Within r2SCAN, an O atom (bonded to 2 Ga and 1 Zn; 2.73 Å from the defect) at interstitial H (charge -1; as a hydroxyl; nearest metals Ga at 2.4 Å, In at 2.5 Å, Ga at 2.5 Å, Zn at 2.6 Å and Zn at 2.6 Å) in amorphous indium gallium zinc oxide with an atomic ratio of In:Ga:Zn = 5:1:6 (remark: such values missed their lab check; a learned potential made the glass; it may ionize in a larger cell; metals trap two of the electrons, and in HSE06 such forms are almost never as stable as charge +1; includes a lasting rearrangement of the glass) is found to have a ¹⁷O quadrupolar coupling constant C_Q of 5.17 MHz and an electric field gradient asymmetry parameter of 0.84.